Calculated properties

Within PET-OMat-S (machine-learned potential), Cl6Cs2KLa [Fm-3m] is found to have a formation enthalpy of -2.3 eV per atom.
Within HSE06+D3(BJ), S5SeSn2Zr [P3m1] (+0.8% equibiaxial strain in (0001)) is found to have a lowest q = 0 optical phonon frequency ν_opt (minus sign if imaginary) of 26.87 cm⁻¹.